First-principles data

At the r²SCAN level, Cs2TaBr2Cl2I2 [Fmmm] shows an energy of mixing from Cs2TaCl4I2 and Cs2TaBr4I2 in the I4/mmm structure of -2.355 meV/atom.
According to r2SCAN+SOC, Cs2TaBrCl3I2 [Fmm2] has an energy of mixing from Cs2TaCl4I2 and Cs2TaBr4I2 in the I4/mmm structure of 0.907 meV/atom.